Calculated properties

Q: What does r2SCAN give for Cr4Ir3Rh in I4/mmm (remark: doubtful: the cell and its end members may not have kept one structure)?
A: The energy of mixing from CrRh and CrIr in the P4/mmm structure is -4.441 meV/atom.

Task: estimate the MS-PBEl result for Cr2IrRh in P4/mmm (remark: doubtful: the cell and its end members may not have kept one structure).
Answer: energy of mixing from CrRh and CrIr in the P4/mmm structure -4.910 meV/atom